Simulation summary

Al(CH3CH(CH2)CH3)(MeCp) adsorbed on Al-terminated D023-ZrAl3(110); optB88-vdW//rev-vdW-DF2 (remark: the same calculation in rev-vdW-DF2 missed its lab check; some starts fell apart, so it may be short-lived); formation energy (against Al(s), CH4(g) and H2(g)): 7.33 eV
monoclinic zirconia, chlorine-vacancy pair (Cl_{O}–V_{O}), charge 0, spin 1/2, on the O site with 3 Zr at a mean 2.09 Å and the O site with 3 Zr at a mean 2.09 Å, about C1 symmetry, nucleus: Zr with 6 O at 2.03 to 2.32 Å and 1 Cl at 2.47 Å, 4.59 Å from the atom with the most spin; HSE06 (remark: not checked against measurements); quadrupole coupling eQVzz/h of ⁹¹Zr: -31.0 MHz; field-gradient asymmetry η: 0.68
VN in P-6m2, Si on N's site; r2SCAN (remark: not checked against measurements); solution energy (against bulk Si and N2): 7.02 eV
isolated Cl atom on unsupported monolayer WSe2 (1H phase) with one upper-surface Se vacancy, landing position, incidence from above; HSE06-D3(BJ) on r2SCAN+rVV10 geometries; net spin moment: 1 μB; size of the largest atomic moment that opposes the main one (in its PAW sphere): 0.14 μB; size of the largest atomic moment (in its PAW sphere): 0.42 μB; theoretical gap between the filled and empty levels at Γ (in a periodic sheet of 80 atoms): 0.52 eV
H3O⁺-promoted hydrolysis of the Si–N bond of the Si3N4 model cluster Si(OH)3-NHSiH3 in water, extra explicit waters: 4, etchant: 1 M, mechanism: associative; r2SCAN-D4/SMD//B3LYP-D4 (remark: this method missed its lab check; in ωB97M-V/SMD it lies below a neighboring minimum, so is no barrier from that side); Gibbs energy of the second transition state relative to the separated reactants (H transfer, 25 °C): 16.2 kJ/mol
β-gallium oxide in C2/m, calcium-titanium pair (Ca_{Ga}–Ti_{Ga}), most favourable atomic arrangement for each defect charge; r2SCAN (remark: not checked against measurements); relaxation volume (charge 0): 13.4 Å³; slope of the formation energy with tensile biaxial strain in the (001) plane (charge 0): -241 meV/%; slope of the formation energy with tensile strain under uniaxial stress along [100] (charge 0): -53 meV/%
H-terminated Si(111) (one H per surface Si atom), etch step (*Si)3Si• + IF5(g) → (*Si)3SiF + IF4(g) (the dangling bond taking F from IF5), cell area 1.15 nm²; r2SCAN+rVV10 (remark: this method missed its lab check on barriers; a state is metallic, and so sensitive to the k-mesh; semilocal DFT tends to lower or remove radicals' barriers); reverse barrier (from the adsorbed products): 2.14 eV; overall barrier (largest rise from any state to a later one, desorption included): 0.58 eV
O at an interstitial site in a-In2O3, at a site where it rests at charge 0 as a peroxide ion, with O bonded to In at 2.20 Å, In at 2.49 Å, In at 2.58 Å, In at 2.65 Å, and O bonded to In at 2.21 Å, In at 2.27 Å, In at 2.31 Å; DD-PBE0 (remark: a learned potential made the glass; not checked against measurements, and a related check on crystals missed; one site in one model); transition level below conduction band (0/-2): 0.80 eV; transition level above valence band (0/-2): 1.74 eV